DFT results

Q: What does PBEsol give for $\mathrm{V_{O}}$ (q = 0) (next to 1 Al and 3 Ga) in GaAlO$_3$ (Cm) (30-site supercell)?
A: The mean outward shift of the defect site's first shell of neighbours is -0.054 Å and the largest shift of a host atom is 0.386 Å.

Task: estimate the PBEsol result for $\mathrm{V_{Ta}}$ (q = 0) in TaMoC$_2$ (P-6m2) (36-site supercell).
Answer: mean outward shift of the defect site's first shell of neighbours 0.104 Å and largest shift of a host atom 0.124 Å